Task: estimate the rev-vdW-DF2 result for an ordered monolayer of the phosphonic acid C7H9O3P (R-PO(OH)2 → RPO3H* + H*, R = benzyl, H* on a surface anion) on bare SnO2(110) in the rutile structure (grafting density 2.33 molecules/nm², 1 per simulation cell) (remark: this kind of calculation missed its lab check; sensitive to the slab's thickness; protons moved, so the layer isn't quite the equation's product).
Answer: film thickness from the topmost atom of the uncoated substrate to the topmost atom of the monolayer, ignoring hydrogen 5.0 Å

Q: What does rev-vdW-DF2 give for an ordered monolayer of the aminosilane C10H17NSi (O-H* + R-SiMe2(NMe2) → O-SiMe2R* + HNMe2, R = phenyl) on Si(111), with one OH on each top Si atom (grafting density 2.23 molecules/nm², 2 per simulation cell) (remark: this kind of calculation missed its lab check)?
A: The film thickness from the topmost atom of the uncoated substrate to the topmost atom of the monolayer, ignoring hydrogen is 4.6 Å.

Task: estimate the rev-vdW-DF2 result for an ordered monolayer of the phosphonic acid C4H11O3P (R-PO(OH)2 → RPO3H* + H*, R = butyl, H* on a surface anion) on pristine (110) face of RuO2 (grafting density 3.4 molecules/nm², 2 per simulation cell) (remark: this kind of calculation missed its lab check; r2SCAN+rVV10's magnetism here may be an artefact; a proton has passed between the heads, so the equation gives their average form; without spin, though the layer may be magnetic).
Answer: film thickness from the topmost atom of the uncoated substrate to the topmost atom of the monolayer, ignoring hydrogen 5.1 Å

Task: estimate the rev-vdW-DF2 result for an ordered monolayer of the amine C12H27N (R-NH2 → RNH2*, R = dodecyl) on bare TiO2(110) in the rutile structure (grafting density 3.49 molecules/nm², 2 per simulation cell) (remark: this kind of calculation missed its lab check; sensitive to the slab's thickness).
Answer: film thickness from the topmost atom of the uncoated substrate to the topmost atom of the monolayer, ignoring hydrogen 9.7 Å

Task: estimate the rev-vdW-DF2 result for an ordered monolayer of the phosphonic acid C6H7O3P (R-PO(OH)2 → RPO3* + H2, R = phenyl) on pristine (110) face of NiAl (grafting density 3.46 molecules/nm², 2 per simulation cell) (remark: this kind of calculation missed its lab check; the molecules pull a cation off the surface, and may etch it).
Answer: film thickness from the topmost atom of the uncoated substrate to the topmost atom of the monolayer, ignoring hydrogen 6.6 Å

Q: What does rev-vdW-DF2 give for an ordered monolayer of the phosphonic acid C12H27O3P (R-PO(OH)2 → RPO3H* + ½ H2, R = dodecyl) on bare WC(0001), ending in W (3.9 molecules per nm², 2 per cell) (remark: this kind of calculation missed its lab check)?
A: The film thickness from the topmost atom of the uncoated substrate to the topmost atom of the monolayer, ignoring hydrogen is 14.0 Å.

Q: What does rev-vdW-DF2 give for an ordered monolayer of the phosphonic acid C12H24F3O3P (R-PO(OH)2 → RPO3H* + ½ H2, R = 12,12,12-trifluorododecyl) on bare Ta(110) surface (grafting density 4.35 molecules/nm², 1 per simulation cell) (remark: this kind of calculation missed its lab check)?
A: The film thickness from the topmost atom of the uncoated substrate to the topmost atom of the monolayer, ignoring hydrogen is 16.7 Å.

Q: What does rev-vdW-DF2 give for an ordered monolayer of the carboxylic acid C12H22O2 (R-COOH → RCOO* + ½ H2, R = undec-10-enyl) on bare W(110) (3.54 molecules per nm², 1 per cell) (remark: this kind of calculation missed its lab check; a carboxylate has bent over, and binds through its carbon too)?
A: The film thickness from the topmost atom of the uncoated substrate to the topmost atom of the monolayer, ignoring hydrogen is 10.7 Å.

Q: What does rev-vdW-DF2 give for an ordered monolayer of the carboxylic acid C8H8O2 (R-COOH → RCOO* + ½ H2, R = benzyl) on bare Rh(111) surface (grafting density 3.22 molecules/nm², 1 per simulation cell) (remark: this kind of calculation missed its lab check)?
A: The film thickness from the topmost atom of the uncoated substrate to the topmost atom of the monolayer, ignoring hydrogen is 6.3 Å.

Task: estimate the rev-vdW-DF2 result for an ordered monolayer of the carboxylic acid C7H6O2 (R-COOH → RCOO* + ½ H2, R = phenyl) on bare Ti(0001) surface (grafting density 4.49 molecules/nm², 2 per simulation cell) (remark: this kind of calculation missed its lab check; r2SCAN+rVV10's magnetism here may be an artefact; a carboxylate has bent over, and binds through its carbon too; without spin, though the layer may be magnetic).
Answer: film thickness from the topmost atom of the uncoated substrate to the topmost atom of the monolayer, ignoring hydrogen 5.9 Å

Q: What does rev-vdW-DF2 give for an ordered monolayer of the amine C6H7N (R-NH2 → RNH2*, R = phenyl) on unpassivated θ-TaN(0001), Ta-terminated (grafting density 4.48 molecules/nm², 2 per simulation cell) (remark: this kind of calculation missed its lab check; a ring has leant over, and binds through its carbons)?
A: The film thickness from the topmost atom of the uncoated substrate to the topmost atom of the monolayer, ignoring hydrogen is 4.5 Å.

Q: What does rev-vdW-DF2 give for an ordered monolayer of the alcohol C10H5F17O (R-OH → RO* + H*, R = 1H,1H,2H,2H-perfluorodecyl, H* on a surface anion) on pristine (10-10) face of GaN (grafting density 2.03 molecules/nm², 1 per simulation cell) (remark: this kind of calculation missed its lab check)?
A: The film thickness from the topmost atom of the uncoated substrate to the topmost atom of the monolayer, ignoring hydrogen is 8.9 Å.

Task: estimate the rev-vdW-DF2 result for an ordered monolayer of the sulfonic acid C10H5F17O3S (R-SO3H → RSO3* + H*, R = 1H,1H,2H,2H-perfluorodecyl, H* on a surface anion) on clean (001) surface of monoclinic HfO2 (grafting density 2.53 molecules/nm², 2 per simulation cell) (remark: this kind of calculation missed its lab check; includes a rearrangement of the surface).
Answer: film thickness from the topmost atom of the uncoated substrate to the topmost atom of the monolayer, ignoring hydrogen 11.1 Å

Q: What does rev-vdW-DF2 give for an ordered monolayer of the silanetriol C6H7F9O3Si (O-H* + R-Si(OH)3 → O-Si(OH)2R* + H2O, R = 1H,1H,2H,2H-perfluorohexyl) on hydroxylated α-Al2O3(0001), with 15.3 bridging OH per nm² (3.41 molecules per nm², 2 per cell) (remark: this kind of calculation missed its lab check; the silanes aren't cross-linked)?
A: The film thickness from the topmost atom of the uncoated substrate to the topmost atom of the monolayer, ignoring hydrogen is 9.3 Å.

Q: What does rev-vdW-DF2 give for an ordered monolayer of the sulfonic acid C18H38O3S (R-SO3H → RSO3* + H*, R = octadecyl, H* on a surface anion) on pristine (100) face of MgO (grafting density 3.79 molecules/nm², 1 per simulation cell) (remark: this kind of calculation missed its lab check)?
A: The film thickness from the topmost atom of the uncoated substrate to the topmost atom of the monolayer, ignoring hydrogen is 18.1 Å.

Task: estimate the rev-vdW-DF2 result for an ordered monolayer of the phosphonic acid C6H7O3P (R-PO(OH)2 → RPO3* + H2, R = phenyl) on bare Au(111) surface (grafting density 4.58 molecules/nm², 2 per simulation cell) (remark: this kind of calculation missed its lab check; without the herringbone reconstruction).
Answer: film thickness from the topmost atom of the uncoated substrate to the topmost atom of the monolayer, ignoring hydrogen 7.1 Å

Q: What does rev-vdW-DF2 give for an ordered monolayer of the thiol C12H23F3S (R-SH → RS* + ½ H2, R = 12,12,12-trifluorododecyl) on bare Ag(111) (3.47 molecules per nm², 1 per cell) (remark: this kind of calculation missed its lab check; without the metal adatoms that real thiolates bind)?
A: The film thickness from the topmost atom of the uncoated substrate to the topmost atom of the monolayer, ignoring hydrogen is 12.5 Å.

Q: What does rev-vdW-DF2 give for an ordered monolayer of the carboxylic acid C13H10O2 (R-COOH → RCOO* + ½ H2, R = biphenyl-4-yl) on bare Ir(111) surface (grafting density 5.24 molecules/nm², 2 per simulation cell) (remark: this kind of calculation missed its lab check)?
A: The film thickness from the topmost atom of the uncoated substrate to the topmost atom of the monolayer, ignoring hydrogen is 11.2 Å.

Q: What does rev-vdW-DF2 give for an ordered monolayer of the silanetriol C12H28O3Si (O-H* + R-Si(OH)3 → O-Si(OH)2R* + H2O, R = dodecyl) on hydroxylated monoclinic ZrO2(-111) with 4.5 bridging OH per nm² (grafting density 4.51 molecules/nm², 2 per simulation cell) (remark: this kind of calculation missed its lab check; the silanes aren't cross-linked; includes a rearrangement of the surface)?
A: The film thickness from the topmost atom of the uncoated substrate to the topmost atom of the monolayer, ignoring hydrogen is 13.6 Å.

Task: estimate the rev-vdW-DF2 result for an ordered monolayer of the aminosilane C12H29NSi (O-H* + R-SiMe2(NMe2) → O-SiMe2R* + HNMe2, R = octyl) on α-quartz SiO2(10-10) with 7.6 vicinal silanols per nm² (grafting density 2.55 molecules/nm², 2 per simulation cell) (remark: this kind of calculation missed its lab check).
Answer: film thickness from the topmost atom of the uncoated substrate to the topmost atom of the monolayer, ignoring hydrogen 8.1 Å

Task: estimate the rev-vdW-DF2 result for an ordered monolayer of the amine C18H39N (R-NH2 → RNH2*, R = octadecyl) on bare CoSi2(111), ending in a Si-Co-Si trilayer (grafting density 3.28 molecules/nm², 2 per simulation cell) (remark: this kind of calculation missed its lab check).
Answer: film thickness from the topmost atom of the uncoated substrate to the topmost atom of the monolayer, ignoring hydrogen 15.2 Å

Q: What does rev-vdW-DF2 give for an ordered monolayer of the phosphonic acid C10H6F17O3P (R-PO(OH)2 → RPO3H* + ½ H2, R = 1H,1H,2H,2H-perfluorodecyl) on bare Ru(0001) (2.27 molecules per nm², 1 per cell) (remark: this kind of calculation missed its lab check)?
A: The film thickness from the topmost atom of the uncoated substrate to the topmost atom of the monolayer, ignoring hydrogen is 11.6 Å.

Q: What does rev-vdW-DF2 give for an ordered monolayer of the thiol C11H24S (R-SH → RS* + ½ H2, R = undecyl) on pristine (110) face of RuAl (grafting density 3.19 molecules/nm², 2 per simulation cell) (remark: this kind of calculation missed its lab check; r2SCAN+rVV10's magnetism here may be an artefact)?
A: The film thickness from the topmost atom of the uncoated substrate to the topmost atom of the monolayer, ignoring hydrogen is 10.6 Å.

Q: What does rev-vdW-DF2 give for an ordered monolayer of the alcohol C12H26O (R-OH → RO* + H*, R = dodecyl, H* on a surface anion) on bare Ga2O3(010) in its β phase (grafting density 2.91 molecules/nm², 2 per simulation cell) (remark: this kind of calculation missed its lab check)?
A: The film thickness from the topmost atom of the uncoated substrate to the topmost atom of the monolayer, ignoring hydrogen is 9.7 Å.